formula	symmetry	theory	magnetic moment [μB/atom]
YScO3 (yttrium scandate)	Pnma	r2SCAN	0.00
MoZn3	Pm-3m	PBEsol	0.00
NiAlSi	Cmce	r2SCAN	0.00
Cs4Fe3AuAl3H18	R3	r2SCAN+rVV10	0.00
NiCu5Be7	R3m	r2SCAN	0.00
BaAu6In4	P-6	r2SCAN	0.00
K2In2BiAs	P4mm	r2SCAN+rVV10	0.00
LiBeSiAsSe2	C2221	r2SCAN	0.00
Nb2ON2F	C2/m	r2SCAN	0.00
Ni3PtZn4	I4/mmm	r2SCAN	0.00
BaCa2MgCd5AsP5	Cm	r2SCAN	0.00
Ta3Be2AlC	Fd-3m	r2SCAN	0.00
BeSiO3	Ibam	HSE06	0.00
Y3BiMgSe3	Pm-3m	r2SCAN+rVV10	0.00
Ti2AlC MAX phase	P63/mmc	r2SCAN	0.00
Na2PdP2	Cmcm	r2SCAN+rVV10	0.00